At the r2SCAN meta-GGA level, interstitial Ag in HfTaC2 (R-3m) shows a total magnetic moment of the cell with one extra Ag atom relative to the pristine cell of 0.00 Bohr magnetons.

According to r2SCAN meta-GGA, a silver interstitial (Ag_{i}) in rhombohedral Mg3MoO6 (R3) has a total magnetic moment of the cell with one extra Ag atom relative to the pristine cell of 1 Bohr magnetons.